| compound | space group | case | functional | remark | result |
|---|---|---|---|---|---|
| Nb14 Pt1 W1 | No. 65 | vanadium-for-Nb substitution (site 3 of 6), 1 in 28 | r²SCAN+SOC | doubtful: it includes the strain energy of another functional's geometry | substitution energy 0.30 eV |
| Ca1 Si1 Zn1 | No. 194 | neutral Si vacancy (V$_{Si}$), 54-atom cell, from the pure elements | r²SCAN+D3(BJ) | - | formation energy 2.60 eV |
| Fe1 Pt2 | No. 189 | - | DFT-PBEsol | - | density of states within about 0.2 eV of the Fermi level 0.762 states/eV per atom; spin polarisation near the Fermi level -38.21 %; largest spin moment on one atom 3.090 μB |
| KBH4 | P42/nmc | (001) surface, 13.0 Å film | DFT (r2SCAN) | - | surface energy 0.14 J/m2 |
| Sb3 Sc1 Se4 Te2 | No. 8 | - | r²SCAN+D3(BJ) | - | volume 28.2 Å³/atom |
| Pt1 Te1 | No. 166 | Ca-for-Pt substitution (Ca$_{Pt}$), 7.14% Ca | rVV10 | - | density of states within about 0.4 eV of the Fermi level 0.580 states/eV per atom |
| Mg1 Rh1 Ru1 Si1 | No. 216 | - | SevenNet-l3i5 (machine-learned potential) | - | formation energy -0.60 eV/atom |
| K1 Sc1 Se2 | No. 160 | - | hybrid DFT (HSE06) | - | formation energy -1.82 eV/atom |
| Sc2BiO2 | I4/mmm | As substituting for Bi, 1 in 5 | hybrid DFT (HSE06) | - | density of states within about 0.4 eV of the Fermi level 0.111 states/eV per atom |
| Bi1 Gd1 S3 | No. 8 | - | MACE-MPA-0 (machine-learned potential) | - | volume 30.3 Å³/atom |
| (101)-oriented Ag1 Al8 surface | No. 139 | 10.9 Å film | DFT-PBEsol | - | density of states within about 0.2 eV of the Fermi level 0.458 states/eV per atom |
| TiNb5C3 | R3 | neutral Ti vacancy, 36-atom cell, from the pure elements | r²SCAN+D3(BJ)+SOC | doubtful: it includes the strain energy of another functional's geometry | formation energy 5.47 eV |